An O atom (bonded to 2 In and 2 Ga; 3.28 Å from the defect) at an O vacancy (charge 0; the missing O was bonded to 1 In and 2 Zn; nearest metals Zn at 1.8 Å, In at 1.8 Å, Zn at 1.8 Å, In at 3.4 Å and In at 3.4 Å) in amorphous In-Ga-Zn-O (In:Ga:Zn = 1:3:2) was studied in LAK on r2SCAN geometries (remark: such values missed their lab check; a learned potential made the glass), where its quadrupole coupling C_Q of ¹⁷O equals -3.11 MHz. the reactant complex of the gas-phase abstraction Si(CH3)3(N(CH3)2) + Br → Si(CH3)3(N(CH2)(CH3)) + HBr (spin doublet) was studied in PBE0-D3(BJ)//ωB97X-D3(BJ) (remark: not checked against measurements), where its enthalpy at 298 K relative to the separated reactants equals -79.6 kJ/mol. Al(CH3CH(CH2)CH3)3 adsorbed on Al/Sc-terminated Al3Sc(111) precovered with 15.3 Al per nm² (2.03 nm² cell) was studied in rev-vdW-DF2 (remark: the surface itself rearranges; an adsorbed state may be short-lived), where its shortest bond from adsorbate Al to surface Al equals 2.69 Å, its shortest bond from adsorbate C to surface Al equals 2.15 Å, its longest Al-C bond length within the adsorbate equals 2.31 Å and its longest C-C bond length within the adsorbate equals 1.54 Å. Within r2SCAN-D4//ωB97X-D3(BJ), the gas-phase dissociative ionization e⁻ + TeH(NHtBu) → Te(NHtBu) + H⁺ + 2 e⁻ (remark: not checked against measurements) is found to have a thermochemical threshold energy at 0 K of 16.06 eV. Within LAK on r2SCAN geometries, a Ga atom (bonded to 5 O; 2.82 Å from the defect) at interstitial H (charge -1; as a hydroxyl; nearest metals Ga at 2.2 Å, In at 2.6 Å, Ga at 2.8 Å, Ga at 2.8 Å and Ga at 3.1 Å) in amorphous In-Ga oxide (In:Ga = 1:5) (remark: such values missed their lab check; a learned potential made the glass; metals trap two of the electrons, and in HSE06 such forms are almost never as stable as charge +1; includes a lasting rearrangement of the glass) is found to have a quadrupole coupling C_Q of ⁷¹Ga of 30.7 MHz. Within LAK on r2SCAN geometries, an O atom (of a hydroxyl; neighbours Ga at 1.85 Å (which has 4 O), In at 2.35 Å (6 O), In at 2.49 Å (6 O); H at 1.013 Å; 1.01 Å from the defect) at interstitial H (charge +1; as a hydroxyl; nearest metals Ga at 2.4 Å, In at 2.8 Å, Ga at 2.8 Å, In at 3.0 Å and Ga at 3.1 Å) in a-InGaO (In:Ga = 1:2) (remark: such values missed their lab check; a learned potential made the glass) is found to have a quadrupole coupling C_Q of ¹⁷O of -4.65 MHz and a field-gradient asymmetry η of 0.38. the reaction Ru(CH3)Cp(CO)2(g) + 2 HCHO(g) → Ru(s) + 3 C2H2(g) + 4 CO(g) + 3 H2(g) was studied in optB88-vdW//rev-vdW-DF2 (remark: this method missed its lab check, putting depositions too far uphill), where its electronic reaction energy equals 8.99 eV, its reaction free energy with each gas at 1 bar (200 °C) equals 3.30 eV, its reaction free energy with each gas at 1 bar (300 °C) equals 2.31 eV and its reaction free energy with each gas at 1 bar (400 °C) equals 1.31 eV. Within r2SCAN with HSE06 band edges + a polaron self-interaction correction, the Sc_Ta defect in LiNbO3-type LiO3Ta (remark: less sure for a partly filled d or f shell; the host's gap is unsure) is found to have a transition level above valence band (-1/-2) of 1.35 eV and a transition level below conduction band (-1/-2) of 4.09 eV. Within r2SCAN+rVV10 on rescaled r2SCAN geometries, S trapped at a vacancy of C in WC [P-6m2] (S next to 6 W and 8 C, including the vacancy's formation, S taken from H2S with release of H2, removed C referred to the pure element) (remark: not checked against measurements) is found to have a solution energy (without zero-point energy) of 0.84 eV and a solution energy (with zero-point energy from r2SCAN) of 0.79 eV. Within HSE06 on r2SCAN geometries, a Ga atom (neighbours O at 1.82, 1.82, 1.84 and 1.97 Å; nearest metal Zn at 3.06 Å; 5.07 Å from the defect) at an O vacancy holding one H (charge 0; as H on metal; the missing O was bonded to 2 Ga and 1 Zn; nearest metals Ga at 1.8 Å, Zn at 2.0 Å, Ga at 2.4 Å, Ga at 2.6 Å and Zn at 3.2 Å) in amorphous Ga-Zn oxide (Ga:Zn = 2:1) (remark: a learned potential made the glass; it may ionize in a larger cell; this form is never the stable one in HSE06) is found to have a net s spin on the atom (in its PAW sphere) of 0.005 electrons, a net p spin on the atom (in its PAW sphere) of 0.004 electrons and a net d spin on the atom (in its PAW sphere) of 0.001 electrons. The band of the Si-C stretch of CH3 bonded to Si (mixed with the symmetric Si-N stretch of NH bonded to two Si; one mode per cell) at the reacting site after the step N-H* + SiMe3Cl → N-SiMe3* + HCl on β-Si3N4(0001) functionalized with NH2 at 6.0/nm² and NH at 6.0/nm² (cell area 1.5 nm²) was studied in rev-vdW-DF2 (remark: such values missed their lab check in r2SCAN+rVV10; the product may have lower forms; less sure, as it couples to atoms that were held), where its harmonic wavenumber equals 692 cm-1. Within r2SCAN + T-matrix and Boltzmann transport, Ce on Ga's site in beta-Ga2O3 [C2/m] (octahedral Ga site, charge +1, no free-carrier scattering, 1e20 defects/cm³) (remark: this method missed its lab check on dopants that give free carriers; the defect's scattering is probably a little low; the longest shear waves are probably too slow) is found to have a mean phonon-defect scattering rate from the force-constant change alone (1 THz) of 0.67 ns⁻¹. Within r2SCAN on HSE06 geometries, the C_O-Zn_Al complex in corundum (Al2O3) (charge +2, spin 1/2, about C1 symmetry, nucleus: Zn with 3 O at 1.85 to 2.13 Å and 1 C at 2.11 Å, part of the defect, 2.11 Å from the atom with the most spin) (remark: the isotropic part lacks core polarization) is found to have an isotropic ⁶⁷Zn hyperfine coupling a of 44.6 MHz and an axial ⁶⁷Zn hyperfine coupling b (A∥ = a + 2b) of 5.01 MHz. Within optB88-vdW on rev-vdW-DF2 geometries, an ordered monolayer of the alcohol C4H10O (R-OH → RO* + ½ H2, R = butyl) on adsorbate-free Mo(110) surface (molecules packed at 4.09 per nm², 2 to a cell) (remark: this kind of calculation missed its lab check; such changes were mostly too negative; noisy by about 0.05 eV) is found to have a change in work function on coating of -1.95 eV. Sr on Hf's site next to W on Hf's site in HfZrO4 [Pc] (polar orthorhombic phase, Hf and Zr in alternate (001) planes, charge +1, spin 1/2, about C1 symmetry, nucleus: Hf with 7 O at 2.03 to 2.27 Å, 2.08 Å from the atom with the most spin) was studied in r2SCAN on HSE06 geometries (remark: this charge is never the stable one), where its net spin on the atom (in its Voronoi cell) equals -0.013 electrons. H3O⁺-mediated Si–N hydrolysis in the SiN_x cluster model Si(NH2)3-NH2 in aqueous acid (cluster-continuum, 1 added explicit waters, etchant at 1 M, addition–elimination via an adduct) was studied in ωB97M-V/C-PCM//B3LYP-D4 (remark: this method missed its lab check; with so few waters the separated reactants lie too high, so the etchant seems too reactive), where its Gibbs energy of the reactant complex relative to the separated reactants (25 °C) equals -62.7 kJ/mol, its Gibbs energy of the first transition state relative to the separated reactants (Si-O forms, 25 °C) equals -39.7 kJ/mol, its Gibbs energy of the first intermediate relative to the separated reactants (adduct, 25 °C) equals -45.6 kJ/mol, its Gibbs energy of the second transition state relative to the separated reactants (2 H transfers, 25 °C) equals -32.0 kJ/mol, its Gibbs energy of the second intermediate relative to the separated reactants (adduct, 25 °C) equals -121.3 kJ/mol and its Gibbs energy of the third transition state relative to the separated reactants (Si-N breaks, 25 °C) equals -91.6 kJ/mol. Within rev-vdW-DF2, SiCH3/PF3-covered δ-Ni2Si(100) (b < a < c, Ni-terminated, 2.9 PF3/nm²) (surface cell area 1.05 nm²) (remark: this method missed its lab check on clean surfaces) is found to have a formation energy (against CH4(g), SiH4(g) and H2(g)) of -0.74 eV and a change in adsorption energy from the clean surface (positive if weaker) of 0.03 eV. Within r2SCAN meta-GGA, the Rh_Si defect in Mo3Si [Pm-3n, No. 223] (Δμ_i ≤ 0 and vacancy E_f ≥ 0 as the only bounds on the rich limits, no limits from other compounds) (remark: not checked against measurements) is found to have a solution energy (Mo-rich, Rh from bulk Rh) of 0.00 eV and a solution energy (Si-rich, Rh from bulk Rh) of 1.32 eV. Within DFT (PBEsol), Rh on Ir's site at the 1/2⟨110⟩ edge dislocation in Ir [Fm-3m] (Burgers vector 1/2⟨110⟩, line along ⟨112⟩, glide plane (111), one defect per 9.4 Å of line) is found to have a distance from Rh to its nearest atom (at the core) of 2.56 Å, a Löwdin charge of Rh (at the core) of 0.13 e, a distance of its best site from the core's centre of 1.8 Å and an excess Voronoi volume of its best site in the clean core of -1.8 %. Si-H bond scission in SiH(NH2)2-H by OH⁻ in aqueous solution, as a model of hydrogen-rich nitride or polysilazane (microsolvated by 3 extra waters, 1 mol/L etchant, associative route) was studied in DLPNO-CCSD(T)/CBS//B3LYP-D4 plus ωB97M-V/SMD solvation (remark: this method missed its lab check), where its Gibbs energy of the reactant complex relative to the separated reactants (25 °C) equals 34.4 kJ/mol, its Gibbs energy of the first transition state relative to the separated reactants (Si-O forms and H transfer, 25 °C) equals 62.7 kJ/mol, its Gibbs energy of the first intermediate relative to the separated reactants (adduct, 25 °C) equals 24.1 kJ/mol, its Gibbs energy of the second transition state relative to the separated reactants (Si-H breaks, 25 °C) equals 60.4 kJ/mol, its Gibbs energy of the second intermediate relative to the separated reactants (with the bond broken and a new group on the center, 25 °C) equals 18.6 kJ/mol and its Gibbs energy of the third transition state relative to the separated reactants (H transfer, 25 °C) equals 28.2 kJ/mol. Within RPBE//rev-vdW-DF2, Ta(CH3)3(NH)Cl2(ads) on nitrogen-terminated ε-TaN(10-11) (remark: the same calculation in rev-vdW-DF2 missed its lab check; some starts fell apart, so it may be short-lived) is found to have a formation energy (against Ta(s), CH4(g), HCl(g), NH3(g) and H2(g)) of -0.39 eV. F on O's site next to Nb on Hf's site in monoclinic HfO2 [P21/c] (in its lowest form at each charge) was studied in HSE06 hybrid DFT (remark: the pair may not be bound; not checked against measurements), where its lowest principal value of the elastic dipole (positive if it expands the crystal) (charge +2, Fermi level at the valence band top) equals -10.3 eV, its middle principal value of the elastic dipole (positive if it expands the crystal) (charge +2, Fermi level at the valence band top) equals -0.5 eV and its highest principal value of the elastic dipole (positive if it expands the crystal) (charge +2, Fermi level at the valence band top) equals 1.8 eV. Within LAK on r2SCAN geometries, a Ga atom (bonded to 4 O; 3.85 Å from the defect) at an O vacancy with two H 2.2 and 4.7 Å away (charge +2; as one H on metal and a hydroxyl; the missing O was bonded to 2 In, 1 Ga and 1 Zn; the metals nearest to the vacant site are Zn at 2.0 Å, Ga at 2.1 Å, In at 2.5 Å, In at 2.9 Å and Ga at 3.2 Å) in amorphous In-Ga-Zn-O (In:Ga:Zn = 1:2:1) (remark: such values missed their lab check; a learned potential made the glass; the sign means little, as η is near 1) is found to have a quadrupole coupling C_Q of ⁷¹Ga of 17.6 MHz. an additional S atom in a-Ta4N5 (in one cell, at the most stable site, with nearby atoms Ta 2.44, Ta 2.51, Ta 2.59, Ta 2.69, N 2.78, Ta 3.07 Å away, without zero-point energy) was studied in PBEsol on rescaled r2SCAN geometries (remark: not checked against measurements; a site's energy may be too low, if the glass itself settled; a most stable site has a host atom moved to another place, and a lower one may have been missed; a learned potential made the glass), where its solution energy at the most stable site (per atom, from triplet S2 gas) equals -2.49 eV.